Within TM, a substitutional F impurity at the N site (site 3 of 8) in ordered CrW0.5Mo0.5N2 (P3m1) (4.17% F) is found to have a mean density of states in a window of roughly ±0.4 eV centred on E_F of 0.599 states/eV per atom.
A substitutional Ga impurity at the Al site in CrMn2Al (P4/mmm) (12.5% Ga) was studied in r²SCAN (remark: doubtful), where its mean density of states in a window of roughly ±0.4 eV centred on E_F equals 0.647 states/eV per atom, its spin polarization near the Fermi level equals -33.09 %, its total spin moment per cell equals 33.08 Bohr magnetons and its largest atomic spin magnetic moment equals 3.742 Bohr magnetons.
A neutral Ge vacancy (site 1 of 3) in Ir5Ge7 (I4mm) (36-atom cell) was studied in r²SCAN, where its mean density of states in a window of roughly ±0.4 eV centred on E_F equals 0.334 states/eV per atom.
Within r2SCAN+D3(BJ), a substitutional Zr impurity at the Ti site in Ti2NbZn3 (P4/mmm) (1 in 8) is found to have a mean density of states in a window of roughly ±0.4 eV centred on E_F of 0.776 states/eV per atom.
Within r²SCAN, a substitutional Hf impurity at the Y site (5-fold site) in Y4C5 (Pbam) (1 in 16) (remark: doubtful: the cells may differ in a second way, such as a distortion that only some of them made, so their differences needn't come from the stated change) is found to have a mean density of states in a window of roughly ±0.4 eV centred on E_F of 0.288 states/eV per atom.
Within r2SCAN+rVV10, MgSc2Hf (R-3m) is found to have a mean density of states in a window of roughly ±0.4 eV centred on E_F of 1.118 states/eV per atom.
ScNi2Ga (Fm-3m) was studied in WC, where its mean density of states in a window of roughly ±0.4 eV centred on E_F equals 0.655 states/eV per atom.
Within PBEsol, Al substituting for In in Ag7In (Fm-3m) (1 in 4) is found to have a mean density of states in a window of roughly ±0.4 eV centred on E_F of 0.247 states/eV per atom.
Within r2SCAN+SOC, a substitutional Pd impurity at the Rh site (site 4 of 4) in W2Rh9Zn (P4/mmm) (5.56% Pd) is found to have a mean density of states in a window of roughly ±0.4 eV centred on E_F of 0.727 states/eV per atom.
Within r²SCAN, a neutral Mo vacancy in TiMo2NbS8 (Imm2) (24-atom cell) (remark: doubtful: the cell, or its vacuum, may be too small for this result) is found to have a mean density of states in a window of roughly ±0.4 eV centred on E_F of 0.349 states/eV per atom, a spin polarization near the Fermi level of 10.68 % and a total spin moment per cell of 2.555 Bohr magnetons.
Within r²SCAN, a substitutional Mn impurity at the Ti site in Cr2TiTa2C5 (R3m) (1 in 4) (remark: not the ground state) is found to have a mean density of states in a window of roughly ±0.4 eV centred on E_F of 0.323 states/eV per atom, a spin polarization near the Fermi level of 31.35 % and a largest atomic spin magnetic moment of 2.853 Bohr magnetons.
Within HISS, BaAuZn2Ga (Fmm2) is found to have a mean density of states in a window of roughly ±0.4 eV centred on E_F of 0.398 states/eV per atom.